Simulation summary

In-Ga-O in the amorphous phase (In:Ga at. ratio 2:1), In atom (bonded to 6 O; 3.73 Å from the defect) at an O vacancy (charge 0; the missing O was bonded to 1 In and 2 Ga; nearest metals In at 1.8 Å, Ga at 1.8 Å, Ga at 2.7 Å, Ga at 3.0 Å and In at 3.6 Å); r2SCAN (remark: not checked against measurements; a learned potential made the glass; the structure isn't a minimum in HSE06; it may ionize in a larger cell; with the core hole its sign may differ); initial-state contribution to the In 1s binding energy shift from the average over In atoms in the defect-free film: 0.06 eV; initial-state indium 1s core-electron binding energy minus that of the same atom without the defect: 0.12 eV
amorphous In-Ga-Zn oxide (In:Ga:Zn = 2:1:1), In atom (with a share of the trapped electrons; neighbours O at 2.18, 2.22, 2.24 and 2.34 Å; nearest metal In at 2.88 Å; 2.0 Å from the defect) at an O vacancy holding one H (charge -1; as H on metal; the missing O was bonded to 3 In and 1 Zn; nearest metals Zn at 1.7 Å, In at 1.9 Å, In at 2.0 Å, In at 2.4 Å and Ga at 3.7 Å); r2SCAN (remark: not checked against measurements; a learned potential made the glass; it may ionize in a larger cell; metals trap two of the electrons, and in HSE06 such forms are almost never as stable as charge +1; without the cell's charged background, about 0.2 eV higher per unit of positive charge; with the core hole its sign may differ); initial-state contribution to the In 1s binding energy shift from the average over In atoms in the defect-free film: -0.04 eV; initial-state indium 1s core-electron binding energy minus that of the same atom without the defect: -0.18 eV
In-Zn-O in the amorphous phase (In:Zn at. ratio 5:1), In atom (bonded to 5 O; 2.87 Å from the defect) at two interstitial H from a split H2 (charge 0; as one H on metal and a hydroxyl; the metals nearest to either H are In at 1.8 Å, Zn at 2.3 Å, Zn at 2.4 Å, In at 2.8 Å and In at 2.8 Å); r2SCAN (remark: not checked against measurements; a learned potential made the glass; with the core hole its sign may differ); initial-state contribution to the In 1s binding energy shift from the average over In atoms in the defect-free film: 0.30 eV; initial-state indium 1s core-electron binding energy minus that of the same atom without the defect: 0.38 eV
In-Ga-O in the amorphous phase (In:Ga at. ratio 1:5), In atom (bonded to 5 O; 3.94 Å from the defect) at an O vacancy holding two H (charge 0; as two H on metals; the missing O was bonded to 3 Ga; nearest metals Ga at 1.9 Å, Ga at 2.0 Å, Ga at 2.1 Å, Ga at 3.7 Å and Ga at 3.9 Å); r2SCAN (remark: not checked against measurements; a learned potential made the glass; with the core hole its sign may differ); initial-state contribution to the In 1s binding energy shift from the average over In atoms in the defect-free film: -0.04 eV; initial-state indium 1s core-electron binding energy minus that of the same atom without the defect: 0.08 eV
amorphous InGaZnO_x (In/Ga/Zn molar ratio 3/2/1), In atom (bonded to 6 O; 2.59 Å from the defect) at interstitial H (charge +1; as a hydroxyl; nearest metals In at 2.6 Å, In at 2.6 Å, Ga at 2.6 Å, Ga at 2.7 Å and In at 3.0 Å); r2SCAN (remark: not checked against measurements; a learned potential made the glass; without the cell's charged background, about 0.2 eV higher per unit of positive charge; with the core hole its sign may differ); initial-state contribution to the In 1s binding energy shift from the average over In atoms in the defect-free film: -0.20 eV; initial-state indium 1s core-electron binding energy minus that of the same atom without the defect: 0.29 eV
amorphous In2O3 (a-In2O3), In atom (bonded to 5 O; to 6 O without the defect; 3.42 Å from the defect) at an O vacancy (charge +2; the missing O was bonded to 3 In; nearest metals In at 2.2 Å, In at 2.3 Å, In at 2.4 Å, In at 3.1 Å and In at 3.2 Å); r2SCAN (remark: not checked against measurements; a learned potential made the glass; without the cell's charged background, about 0.2 eV higher per unit of positive charge; with the core hole its sign may differ); initial-state contribution to the In 1s binding energy shift from the average over In atoms in the defect-free film: -0.02 eV; initial-state indium 1s core-electron binding energy minus that of the same atom without the defect: 0.15 eV
In-Zn-O in the amorphous phase (In:Zn at. ratio 2:1), In atom (bonded to 5 O; 3.69 Å from the defect) at an O vacancy holding one H (charge +1; as H on metal; the missing O was bonded to 3 In and 1 Zn; nearest metals In at 2.3 Å, In at 2.4 Å, In at 2.4 Å, Zn at 2.7 Å and In at 2.9 Å); r2SCAN (remark: not checked against measurements; a learned potential made the glass; the structure isn't a minimum in HSE06; includes a lasting rearrangement of the glass; without the cell's charged background, about 0.2 eV higher per unit of positive charge; with the core hole its sign may differ); initial-state contribution to the In 1s binding energy shift from the average over In atoms in the defect-free film: -0.06 eV; initial-state indium 1s core-electron binding energy minus that of the same atom without the defect: -0.06 eV
In-Ga-O in the amorphous phase (In:Ga at. ratio 3:1), In atom (neighbours O at 2.05, 2.08, 2.11, 2.13 and 2.33 Å; nearest metal Ga at 2.99 Å; 3.94 Å from the defect) at interstitial H (charge +1; as a hydroxyl; nearest metals In at 2.4 Å, In at 2.6 Å, In at 2.6 Å, In at 2.8 Å and In at 2.9 Å); r2SCAN (remark: not checked against measurements; a learned potential made the glass; without the cell's charged background, about 0.2 eV higher per unit of positive charge; with the core hole its sign may differ); initial-state contribution to the In 1s binding energy shift from the average over In atoms in the defect-free film: 0.37 eV; initial-state indium 1s core-electron binding energy minus that of the same atom without the defect: 0.45 eV
amorphous InGaZnO_x (In/Ga/Zn molar ratio 1/4/1), In atom (neighbours O at 2.04, 2.15, 2.17, 2.19, 2.22 and 2.35 Å; nearest metal Ga at 2.99 Å), defect-free, quenched sample 6; r2SCAN (remark: not checked against measurements; a learned potential made the glass); initial-state contribution to the In 1s binding energy shift from the average over In atoms in the defect-free film: -0.34 eV
amorphous In-Ga-Zn oxide (In:Ga:Zn = 3:1:1), In atom (bonded to 5 O and 1 H; to 5 O without the defect; 2.25 Å from the defect) at an O vacancy with one H 2.9 Å away (charge -1; as H on metal; the missing O was bonded to 2 In, 1 Ga and 1 Zn; the metals nearest to the vacant site are Ga at 1.4 Å, In at 2.0 Å, In at 2.2 Å, Zn at 2.4 Å and Ga at 3.2 Å); r2SCAN (remark: not checked against measurements; a learned potential made the glass; the structure isn't a minimum in HSE06; it may ionize in a larger cell; metals trap two of the electrons, and in HSE06 such forms are almost never as stable as charge +1; without the cell's charged background, about 0.2 eV higher per unit of positive charge; with the core hole its sign may differ); initial-state contribution to the In 1s binding energy shift from the average over In atoms in the defect-free film: -0.37 eV; initial-state indium 1s core-electron binding energy minus that of the same atom without the defect: -0.26 eV
amorphous InGaZnO_x (In/Ga/Zn molar ratio 4/1/1), In atom (bonded to 5 O and 1 H; to 6 O without the defect; 2.08 Å from the defect) at an O vacancy holding one H (charge +1; as H on metal; the missing O was bonded to 2 In, 1 Ga and 1 Zn; nearest metals Ga at 1.6 Å, Zn at 2.1 Å, In at 2.4 Å, In at 2.5 Å and Ga at 3.2 Å); r2SCAN (remark: not checked against measurements; a learned potential made the glass; without the cell's charged background, about 0.2 eV higher per unit of positive charge; with the core hole its sign may differ); initial-state contribution to the In 1s binding energy shift from the average over In atoms in the defect-free film: 0.20 eV; initial-state indium 1s core-electron binding energy minus that of the same atom without the defect: 0.07 eV
amorphous InGaZnO_x (In/Ga/Zn molar ratio 3/1/2), In atom (neighbours O at 2.13, 2.16, 2.16, 2.24, 2.27 and 2.28 Å; nearest metal Ga at 2.94 Å; 1.95 Å from the defect) at an O vacancy (charge +2; the missing O was bonded to 2 In, 1 Ga and 1 Zn; nearest metals In at 1.9 Å, Ga at 2.0 Å, In at 2.6 Å, In at 2.9 Å and Zn at 3.2 Å); r2SCAN (remark: not checked against measurements; a learned potential made the glass; includes a lasting rearrangement of the glass; without the cell's charged background, about 0.2 eV higher per unit of positive charge; with the core hole its sign may differ); initial-state contribution to the In 1s binding energy shift from the average over In atoms in the defect-free film: 0.23 eV; initial-state indium 1s core-electron binding energy minus that of the same atom without the defect: 0.48 eV
amorphous InGaZnO_x (In/Ga/Zn molar ratio 5/1/6), In atom (bonded to 5 O and 1 H; to 5 O without the defect; 2.27 Å from the defect) at interstitial H (charge -1; as H on metal; nearest metals Zn at 1.7 Å, Zn at 1.9 Å, In at 2.3 Å, Zn at 2.5 Å and Zn at 3.1 Å); r2SCAN (remark: not checked against measurements; a learned potential made the glass; usually not the lowest form at this charge; includes a lasting rearrangement of the glass; without the cell's charged background, about 0.2 eV higher per unit of positive charge; with the core hole its sign may differ); initial-state contribution to the In 1s binding energy shift from the average over In atoms in the defect-free film: -0.04 eV; initial-state indium 1s core-electron binding energy minus that of the same atom without the defect: 0.12 eV
amorphous InGaZnO_x (In/Ga/Zn molar ratio 2/1/3), In atom (neighbours O at 2.07, 2.12, 2.12 and 2.19 Å; H at 1.77 Å; nearest metal Zn at 2.86 Å; 1.77 Å from the defect) at interstitial H (charge -1; as H on metal; nearest metals In at 1.8 Å, Zn at 2.4 Å, Zn at 2.5 Å, In at 2.8 Å and Zn at 3.0 Å); r2SCAN (remark: not checked against measurements; a learned potential made the glass; usually not the lowest form at this charge; without the cell's charged background, about 0.2 eV higher per unit of positive charge; with the core hole its sign may differ); initial-state contribution to the In 1s binding energy shift from the average over In atoms in the defect-free film: -0.20 eV; initial-state indium 1s core-electron binding energy minus that of the same atom without the defect: -0.52 eV
In-Ga-O in the amorphous phase (In:Ga at. ratio 1:2), In atom (with a share of the trapped electrons; neighbours O at 2.16, 2.23, 2.31, 2.31 and 2.51 Å; nearest metal Ga at 2.61 Å; 3.75 Å from the defect) at interstitial H (charge -1; as a hydroxyl; nearest metals Ga at 2.3 Å, In at 2.5 Å, In at 2.5 Å, In at 2.8 Å and Ga at 3.1 Å); r2SCAN (remark: not checked against measurements; a learned potential made the glass; metals trap two of the electrons, and in HSE06 such forms are almost never as stable as charge +1; includes a lasting rearrangement of the glass; without the cell's charged background, about 0.2 eV higher per unit of positive charge; with the core hole its sign may differ); initial-state contribution to the In 1s binding energy shift from the average over In atoms in the defect-free film: 0.16 eV; initial-state indium 1s core-electron binding energy minus that of the same atom without the defect: 0.46 eV